| Formula | Space group | Method | Total moment μ$_{tot}$ [μB per formula unit] |
|---|---|---|---|
| CoCmO$_3$ | R-3c | r2SCAN+U | 0.00 |